First-principles data

## (110) FeCoO2 surface in P4/mmm, 4.2 Å thick layer
DFT-PBEsol results
remark: not the ground state
calculated Eg: 0.00 eV